1. Cd4AsPAt2 in I-4: LDA (remark: doubtful: it includes the strain energy of another functional's geometry) mixing energy relative to Cd2PAt and Cd2AsAt in the I-42d structure 0.717 meV atom⁻¹